{"formula": "Sc11Ir4", "sg": "Fm-3m", "xc": "r2SCAN", "average Bader charge of Sc [e]": 1.38, "average Bader charge of Ir [e]": -3.80}
{"formula": "Ta8Tc", "sg": "I4/mmm", "xc": "r2SCAN", "mean ε2 over 800–2500 nm (interband only, no Drude term)": 34}
{"formula": "CeZn5", "sg": "P6/mmm", "xc": "r2SCAN", "reflectance at 450 nm [%]": 53, "reflectance at 550 nm [%]": 58, "reflectance at 633 nm [%]": 59, "reflectance at 650 nm [%]": 60}
{"formula": "CsP3O8", "sg": "P-3", "xc": "r²SCAN shifted to the HSE06 gap", "refractive index extrapolated to infinite wavelength": 1.60, "high-frequency dielectric constant ε_∞": 2.57, "index of refraction at 589 nm": 1.61, "static electronic birefringence": 0.020, "589 nm birefringence": 0.021, "Abbe number (ν_d)": 83}